Simulation summary

Compound & System & Method & Highest harmonic vibrational frequency [cm⁻¹] \\
\hline
monocation [Ru(C$_{4}$H$_{4}$O$_{5}$)(H$_{2}$O)$_{4}$]⁺ in water solution & octahedral, doublet, ligand bound by 1 alcohol O and 1 carboxyl O, protonated at carboxyl O; ligand, in any protonation state: L-malate & B3LYP-D4/C-PCM with no outer waters & 3805 \\